DFT results

With HSE06-D3(BJ)//r²SCAN+rVV10, we obtain for the reaction O-H* + VO(OiPr)3 → O-VO(OiPr)2* + iPrOH (first ligand exchange) on α-cristobalite SiO2(101) with 4.9 single Si-OH groups per nm² (1.63 nm² cell) (remark: r2SCAN+rVV10 missed its lab check on barriers) a surface reaction barrier from the adsorbed reactant, E_act of 0.81 eV, a ΔETS with reactants at infinite separation as reference of -0.63 eV, a ΔE‡_rev (adsorbed products) of 0.12 eV and an overall kinetic barrier for reaction and desorption (largest cumulative climb between any state and a later one) of 0.81 eV. With HSE06-D3(BJ)//r²SCAN+rVV10, we obtain for the etch step (*Si)2(*SiF)SiF + H2O(g) → (*Si)2(*SiF)Si(OH) + HF(g) (H2O replacing F) on fluorine-passivated Si(100)-2×1 surface with one fluorine atom on each dimer atom (1.18 nm² cell) (remark: r2SCAN+rVV10 missed its lab check on barriers) an E(TS) − E(adsorbed reactants) of 1.17 eV, a saddle-point energy relative to the separated-reactant asymptote of 0.65 eV and a ΔE‡_rev (adsorbed products → TS) of 0.86 eV.